Ti7Ni (Im-3m) / PET-OMat-S (machine-learned potential) / lowest optical phonon at the zone centre (negative if imaginary) -144.8 cm⁻¹
In7P4As3 (R3m), R3m chemical order, 29% hetero-pairs / SevenNet-l3i5 (machine-learned potential) / lowest optical phonon at the zone centre (negative if imaginary) 27.89 cm⁻¹